PBE0-D3(BJ)//ωB97X-D3(BJ) gives the gas-phase dissociation SiH2FCl → SiH2F + Cl (remark: not checked against measurements) a bond cleavage energy at 0 K of 4.78 eV. ωB97M-V//ωB97X-D3(BJ) predicts that Cl atom loss from gaseous AuCl(PH3) to form Au(PH3) (remark: not checked against measurements) has a bond cleavage energy at 0 K of 4.50 eV. CCSD(T)//ωB97X-D3(BJ) predicts that H atom loss from gaseous RhHCl to form RhCl (remark: not checked against measurements) has a bond cleavage energy at 0 K of 2.60 eV. ωB97M-V//ωB97X-D3(BJ) predicts that the gas-phase dissociation SiF(SH) → SiF + SH (remark: not checked against measurements) has a bond cleavage energy at 0 K of 3.81 eV. CCSD(T)//ωB97X-D3(BJ) gives the gas-phase dissociation SnH2(OH)2 → SnH(OH)2 + H (remark: not checked against measurements) a bond cleavage energy at 0 K of 3.13 eV. PBE0-D3(BJ)//ωB97X-D3(BJ) gives the gas-phase dissociation PhSH → Ph + SH (parent molecule: benzenethiol) (remark: not checked against measurements) a bond cleavage energy at 0 K of 3.69 eV. ωB97M-V//ωB97X-D3(BJ) predicts that Cl atom loss from gaseous NbF2Cl to form NbF2 (remark: not checked against measurements) has a bond cleavage energy at 0 K of 4.43 eV. CCSD(T)//ωB97X-D3(BJ) predicts that the gas-phase dissociation GaMe(NH2) → Ga(NH2) + CH3 (remark: not checked against measurements) has a bond cleavage energy at 0 K of 1.07 eV.